Compound; Symmetry; Case; Method; Remark; Nearest-neighbour Zr–N distance, charge state +1 [Å]; off-center displacement of Zr (charge state +1) [Å]; Nearest-neighbour Zr–N distance, charge state 0 [Å]; off-center displacement of Zr (charge state 0) [Å]; Nearest-neighbour Zr–N distance, charge state -1 [Å]; off-center displacement of Zr (charge state -1) [Å]
β-Si₃N₄; No. 176; Zr_Si; DD-RSH-CAM; this charge state isn't settled; 1.97; 0.15; 1.99; 0.15; 2.01; 0.30